Al₄Ga₃N₅As₂ in R3m, #160; DFT-PBEsol; formation energy -0.83 eV/atom
HfMo₂ReS₈ in P3m1, #156; PBE+D3(BJ); formation energy -0.93 eV/atom
NiTa2O6 in P42/mnm; DFT-PBEsol; formation energy -2.43 eV/atom
delafossite AgTaN₂; PET-OMat-S (machine-learned potential); formation energy -0.52 eV/atom
PdB3P3 in Amm2; rSCAN (remark: doubtful: it includes the strain energy of another functional's geometry); formation energy 0.07 eV/atom
SnSi₂ in P3̄m1, #164; PW91; formation energy 0.20 eV/atom
Pb₂Bi₂O₅ in P2₁/c, #14; MACE-MPA-0 (machine-learned potential); formation energy -1.23 eV/atom
LiNbO₂S in Cc, #9; DFT-PBE; formation energy -1.92 eV/atom
WSSe in R3m, #160; DFT-PBE (remark: doubtful: it includes the strain energy of another functional's geometry); formation energy -0.68 eV/atom
potassium hexabromoselenate in Fm3̄m, #225; DFT (LDA) (remark: doubtful: it includes the strain energy of another functional's geometry); formation energy -1.18 eV/atom
PbSnCSe in P3m1, #156; SCAN (remark: doubtful: it includes the strain energy of another functional's geometry); formation energy 0.55 eV/atom
NbMoN₂ in P6₃/mmc, #194; DFT-PBE; formation energy -0.74 eV/atom
Ag₂Bi₂S₃Te₃ in Cm, #8; PBE+D3(BJ) (remark: doubtful: it includes the strain energy of another functional's geometry); formation energy -0.05 eV/atom
LaHfNO₂ in I2₁2₁2₁, #24; DFT-PBEsol; formation energy -2.89 eV/atom
HfTiVN₃ in P3m1, #156; DFT-PBEsol; formation energy -1.67 eV/atom
CdSnO2 in P4mm; vdW-DF; formation energy -1.13 eV/atom